First-principles data

r2SCAN meta-GGA gives W at a Σ = 5 (001) twist boundary in fcc Ir (substituting on the most open Ir site, one solute atom per 0.74 nm²) (remark: this method missed its lab check) a solute segregation energy, referenced to a substitutional site in bulk Ir (negative values favour segregation) of 0.30 eV.
GGA-PBEsol predicts that tantalum at the coincidence-lattice interface of iridium (111) with the (0001) face of β-phase Si3N4 (one solute atom per 1.60 nm², matched at 25:3 surface cells, rotated by 30°, Si3N4 strained by 3.2% and 3.2%) (remark: not checked against measurements; an idealized interface, with no sites tried inside the Si3N4) has a lowest segregation energy, referenced to a substitutional site in bulk Ir (negative values favour segregation) of -0.74 eV.